{"formula": "gaseous MoFCl", "case": "name: chlorofluoromolybdenum", "xc": "binary-encounter-Bethe (BEB) theory on Hartree-Fock orbitals with an ωB97M-V threshold", "remark": "not checked against measurements; Hartree-Fock's electronic state may differ from DFT's", "ionization rate constant Kiz for Maxwellian electrons at Te = 2 eV [m³/s]": 2.2e-16, "ionization rate constant Kiz for Maxwellian electrons at Te = 3 eV [m³/s]": 1.8e-15, "ionization rate constant Kiz for Maxwellian electrons at Te = 5 eV [m³/s]": 1.2e-14, "ionization rate constant Kiz for Maxwellian electrons at Te = 10 eV [m³/s]": 6e-14}
{"formula": "amorphous InGaZnO4 (cooled at 270 K/ps)", "case": "O atom (bonded to 2 In and 1 Zn at 1.95 to 2.11 Å), defect-free, quenched sample 5", "xc": "LAK on r²SCAN geometries", "remark": "such values missed their lab check; a learned potential made the glass", "NQCC C_Q for ¹⁷O [MHz]": 4.62}
{"formula": "Al in place of one Ru atom 4.2 Å below the Al/Ru-terminated RuAl(110) surface", "xc": "r²SCAN+rVV10 on rescaled rev-vdW-DF2 geometries", "remark": "the same calculation in rev-vdW-DF2 missed its lab check on pure metals; the slab may have a lower magnetic state", "E_sub (Al replacing Ru, solid Al and Ru as references) [eV]": 0.19}
{"formula": "gas-phase reaction InCl2(OtBu) → InCl(OtBu) + Cl", "xc": "a collision-limit estimate on CCSD(T)//PBE0-D3(BJ)", "remark": "not checked against measurements", "upper limit of log10 k∞ (k∞ in s⁻¹) at 200 °C": -22.7, "upper limit of log10 k∞ (k∞ in s⁻¹) at 300 °C": -15.7, "upper limit of log10 k∞ (k∞ in s⁻¹) at 400 °C": -10.9}
{"formula": "reaction Ti(N(CH3)2)2(NH)Cl2* → Ti(N(CH3)2)2(HCl)NCl* on N/Ti-terminated TiN(100)", "xc": "harmonic transition-state theory on RPBE//rev-vdW-DF2", "base-10 logarithm of the forward reaction rate constant in s⁻¹ at 200 °C": -3.8, "base-10 logarithm of the forward reaction rate constant in s⁻¹ at 300 °C": -0.8, "base-10 logarithm of the forward reaction rate constant in s⁻¹ at 400 °C": 1.4, "log10 of the reverse rate coefficient in s⁻¹ at 300 °C": 12.1}
{"formula": "AlCl(ads) on W(110)", "case": "surface cell area 1.14 nm²", "xc": "r²SCAN+rVV10//rev-vdW-DF2", "remark": "not checked against measurements; a forced packing, past saturation", "integral adsorption energy per adsorbate at 13.2 nm⁻² (negative if bound) [eV]": -2.90}
{"formula": "CHC* + O* → C2* + OH* step on the (0001) surface of Co", "xc": "optB88-vdW//rev-vdW-DF2", "remark": "the same calculation in rev-vdW-DF2 missed its lab check", "reaction barrier referenced to the separately adsorbed reactants [eV]": 1.58}
{"formula": "isolated neutral Kr–Os atom pair", "case": "lowest electronic state found, head-on collision, vs. center-of-mass energy", "xc": "scalar-relativistic ωB97M-V", "remark": "not checked against measurements", "r_min at 300 eV [Å]": 0.939, "r_min at 1000 eV [Å]": 0.692, "r_min at 3000 eV [Å]": 0.510}
{"formula": "β-Si3N4(0001) surface with initial F and NH coverages of 6.0 and 6.0 nm⁻², respectively, after uptake of 5.3 HF per nm²", "case": "1.50 nm² surface cell", "xc": "r²SCAN+rVV10", "remark": "a rebuilt layer, which a real surface needn't reach", "mean QTAIM (Bader) atomic charge of added F bonded to 1 Si [e]": -0.87, "average F-Si distance for added F with 1 bonded Si neighbors [Å]": 1.584}
{"formula": "aluminum atom replacing molybdenum in a free-standing 2H-MoSe2 monolayer", "xc": "r²SCAN+rVV10", "remark": "such values missed their lab check", "ε(1-/2-) − Ev [eV]": 1.72, "Ec − ε(1-/2-) [eV]": -0.15, "(-1/-2) transition level referenced to vacuum [eV]": -3.86}
{"formula": "zinc-blende Si0.5Ge0.5", "case": "V_Ge-V_Si complex, an ordered alloy, charge -1, spin 1/2, about C1 symmetry, nucleus: Si with 3 Ge at 2.47 to 2.61 Å and 2 Si at 2.78 to 2.82 Å, 4.41 Å from the atom with the most spin", "xc": "r²SCAN on HSE06 geometries", "remark": "the ground state is unsure; sensitive to the k-mesh", "Voronoi spin population of the atom [electrons]": 0.025}
{"formula": "pristine ruthenium (0001) substrate", "case": "reacted SiH2(NEt2)2 (split into C8H20N2Si (on Ru) and 2 × H (on Ru)), θ = 0.63 nm⁻²", "xc": "r²SCAN on r²SCAN+rVV10 geometries", "remark": "other products may be lower", "work function (WF) of the surface with the adsorbed species [eV]": 3.88}